{"compound": "tetragonal InZnY2", "space_group": "No. 123", "method": "r2SCAN", "atomic volume [Å^3/atom]": 24.5}
{"compound": "Rb2Te", "space_group": "P4/nmm", "method": "r2SCAN", "atomic volume [Å^3/atom]": 47.7}
{"compound": "Ga4As3Bi", "space_group": "P-43m", "method": "r2SCAN", "atomic volume [Å^3/atom]": 24.9}
{"compound": "rhombohedral MoWO6", "space_group": "No. 160", "system": "ε_[0001] = +1%, uniaxial", "method": "ωB97X", "atomic volume [Å^3/atom]": 14.3}